Calculated properties

formula; symmetry; case; functional; remark; result; experiment
Sb2Te3; I41md; -; r²SCAN; doubtful: it relaxed to a cell whose proportions differ from the given one's by over 8%; formation enthalpy 0.1 eV per atom; Sb2Te3 (rhombohedral, R-3m): formation enthalpy = -56.5 kJ/mol, or -0.117 eV/atom (298 K)
CdTeMoO6; P2_12_12; -; HSE; -; calculated min. direct gap 4.410 eV; CdTeMoO6 (tetragonal, P-421m): band gap = 3.59 eV
C2ClNO; P-1; -; GLLB-SC; doubtful; electron band mass 5.59 mₑ; -
C16H6F4N2O2; P2_1/c; at a pressure of 6 GPa; r²SCAN+D3(BJ); doubtful; hole eff. mass (directional harmonic avg.) 2.494 mₑ; -